Calculated properties

Task: estimate the r²SCAN+rVV10 result for SiH3Cl adsorbed on Ru(0001) bearing a monolayer H overlayer in fcc hollows (molecularly adsorbed at 0.99 per nm²).
Answer: shortest nonbonded distance from adsorbate Cl to surface Ru 3.84 Å, largest change in Si-Cl bond length on adsorption 0.005 Å and largest change in Si-H bond length on adsorption 0.002 Å